Calculated properties

Within SevenNet-l3i5 (machine-learned potential), the (010) surface of K2S2O5 [P21/m] (6.1 Å film) is found to have a surface formation energy of 0.27 J/m^2.

Within HSE06, Ni$_2$CoIrSc$_4$ (11-20) [R-3m] (thickness t = 8.9 Å) (remark: doubtful: it includes the strain energy of another functional's geometry) is found to have a surface formation energy of 1.59 J/m^2.